Calculated properties

With r2SCAN-D4//ωB97X-D3(BJ), we obtain for the gas-phase dissociative ionization e⁻ + TaEtCl4 → TaCl4 + C2H5⁺ + 2 e⁻ (remark: not checked against measurements) a minimum energy thermochemically required for the reaction at 0 K of 10.40 eV.